Simulation summary

- BeZnCdS₂Se (space group P2₁, no. 4): HSE formation energy -0.92 eV/atom
- Hg₃CdSeTe₃ (space group Pmm2, no. 25): HSE formation energy -0.35 eV/atom
- LuNbS₄ (space group I4₁/a, no. 88): PET-OMAD-S (machine-learned potential) formation energy -1.12 eV/atom
- Ir4NiPd3Si4 (space group I-42m): HSE formation energy -0.50 eV/atom
- ordered BaTe₀.₂₅Se₀.₇₅ (space group R3̄m, no. 166): LDA formation energy -2.02 eV/atom
- Nb3MoS8 (space group R3m): r²SCAN (remark: doubtful: it includes the strain energy of another functional's geometry) formation energy -1.16 eV/atom
- ordered PdIn₀.₅Al₀.₅ (space group P4/mmm, no. 123): r²SCAN formation energy -0.74 eV/atom
- InGaSSe (space group Pm, no. 6): SCAN+rVV10 formation energy -0.64 eV/atom
- BiSb₃SeTe₅ (space group Pm, no. 6): PET-OMat-S+D3(BJ) (machine-learned potential) formation energy -0.18 eV/atom
- FrRb₂Ag₃As₂ (space group R3̄m, no. 166): MS0 formation energy -0.41 eV/atom
- PtCu₄ (space group I4/m, no. 87): GGA-PBEsol formation energy -0.09 eV/atom
- WNi (space group Pmma, no. 51): PET-OMat-S (machine-learned potential) formation energy 0.04 eV/atom
- ZrSn₂S₂Se₄ (space group P3m1, no. 156): r2SCAN+D3(BJ) formation energy -0.89 eV/atom
- TiCuAl (space group P6₃/mmc, no. 194): MACE-MPA-0 (machine-learned potential) formation energy -0.31 eV/atom
- TiAlN₂ (space group I4₁/amd, no. 141): HSE formation energy -1.45 eV/atom
- NbRu₄Al₃ (space group Pmmm, no. 47): GGA-PBEsol formation energy -0.61 eV/atom